compound, space group, system, theory, remark, result
ordered Hf0.5Zr0.5O2, "Pc, #7", "copper-on-hafnium substitution, polar orthorhombic phase, Hf and Zr in alternate (001) planes, charge +1, spin 2, about C1 symmetry", HSE06 hybrid DFT, "this charge is never the stable one; a lower, rearranged state exists", sum of Cu atomic spin populations 1.01 electrons; sum of Hf atomic spin populations -0.03 electrons; sum of O atomic spin populations 3.04 electrons; sum of Zr atomic spin populations -0.03 electrons
gaseous BCl3(py)⁺, -, "doublet, cation of: trichloro(pyridine)boron", ωB97X-D3(BJ), -, net Hirshfeld charge on the B atom 0.13 e; lowest Cl Hirshfeld atomic charge -0.03 e; most positive stockholder (Hirshfeld) charge of any Cl atom 0.15 e; Hirshfeld charge on the pyridine ligand 0.60 e; Hirshfeld atomic spin population of boron 0.02; minimum stockholder (Hirshfeld) spin population at an individual Cl atom 0.00
hydrogen-passivated Si(100)-2×1 surface with a single H on every dimer atom, -, "C atom (in C5H6F3O2; bonded to 2 C and O) of reacted trifluoroacetylacetone (enol) (turned into C5H6F3O2 (with H from the slab, on Si)), coverage = 0.85/nm2", PBEsol ΔSCF on r2SCAN+rVV10 geometries, not checked against measurements; other products may be lower, "core-level C 1s binding-energy shift (relative to C bonded to O and 2 C in gaseous Htfac, 1.31, 1.38 and 1.48 Å from its heavy neighbours) -2.50 eV"
pristine W(110), -, "inhibitor layer of butyltrihydroxysilane (bound by Si(nBu)(OH)3 → SiC4H11O3* + ½ H2), supercell area of 1.48 nm²", optB88-vdW//r2SCAN+rVV10, r2SCAN+rVV10 missed its lab check on layers' densities and losses; its electronic state is in doubt, incremental reaction energy per molecule from 4 to 4.7 molecules per nm² -2.80 eV; incremental reaction energy per molecule from 4.7 to 5.4 molecules per nm² -1.66 eV; incremental reaction energy per molecule from 5.4 to 6.1 molecules per nm² 1.09 eV
the gas-phase reaction GaCl3(C2H4) → GaCl3 + C2H4, -, -, r2SCAN-D4//PBE0-D3(BJ), this method missed its lab check, bond dissociation enthalpy (BDE) at 298 K 46.1 kJ mol⁻¹
a-In–Ga–Zn–O with cation ratio In:Ga:Zn = 3:1:2, -, "O atom (bonded to 3 In and 1 Zn; 2.90 Å from the defect) at interstitial H (charge -1; as a hydroxyl; nearest metals Zn at 2.3 Å, Zn at 2.5 Å, In at 2.8 Å, In at 2.8 Å and Zn at 2.9 Å)", LAK on r2SCAN geometries, "such values missed their lab check; a learned potential made the glass; it may ionize in a larger cell; metals trap two of the electrons, and in HSE06 such forms are almost never as stable as charge +1; the sign means little, as η is near 1", ¹⁷O quadrupolar coupling constant C_Q 2.77 MHz
"Co(0001), with a full layer of H in fcc hollows", -, "reaction H2 → H* + H*, 0.84 nm² cell, gas at 10 Pa", transition-state theory on optB88-vdW//r2SCAN+rVV10, r2SCAN+rVV10 missed its lab check on barriers, "Arrhenius activation energy at 250 °C, relative to the adsorbed state 1.45 eV; base-10 logarithm of the unimolecular rate constant from the adsorbed state in s⁻¹ at 250 °C -4.9; common logarithm of the rate coefficient for the reverse process (per second) at 250 °C 12.7; log10 γ (γ = reaction probability per collision) at 250 °C -16.6"
"H2O adsorbed on 4H-SiC(0001), with one H on each top Si atom", -, "coverage 1.02 per nm², intact", RPA@PBEsol//r2SCAN+rVV10, not checked against measurements, "energy of adsorption, negative when adsorption is favorable -0.05 eV"